Simulation summary

We ran HSE on the Mo$_2$VC$_2$ (11$\bar{2}$0) surface (R$\bar{3}$m) (7.4 Å film) and found that its theoretical VBM–CBM gap is 0.0 eV.
When the SnGaHf$_4$N$_2$ (11$\bar{2}$0) surface (P$\bar{6}$m2) (4.8 Å film) is calculated with WC, the theoretical VBM–CBM gap is 0.0 eV.
When CrIr (P4/mmm) is calculated with vdW-DF, the theoretical VBM–CBM gap is 0.0 eV.
When the (100) surface of CaZrIr2Al (I-4m2) (4.2 Å film) is calculated with vdW-DF3-opt1, the theoretical VBM–CBM gap is 0.0 eV.
We ran GGA-PBEsol on the PdNa$_2$Se$_2$ (100) surface (Cmc2$_1$) (5.5 Å film) and found that its theoretical VBM–CBM gap is 0.0 eV.
We ran rev-vdW-DF2 on Hf3Ru2Ga (P4/mmm) and found that its theoretical VBM–CBM gap is 0.0 eV.
We ran HSE06@PBE on the rhombohedral KO$_3$I (11$\bar{2}$0) surface (9.2 Å film) and found that its theoretical VBM–CBM gap is 4.4 eV. Measurements on bulk KO3I (P1) find an optical gap of 4.02 eV (single crystal, 298 K, optical absorption edge).
We ran HSE on the InMoO$_4$ (001) surface (P2$_1$/c) (3.6 Å film) and found that its theoretical VBM–CBM gap is 2.2 eV.